Sr3La4O9 (Cc)
functional: r2SCAN+U, at the ground state's structure
estimated depth of Ce³⁺'s 5d level below the conduction band: 0.49 eV

melilite-type Gd2Be2GeO7
functional: PBEsol, at the ground state's structure
estimated depth of Ce³⁺'s 5d level below the conduction band: 0.23 eV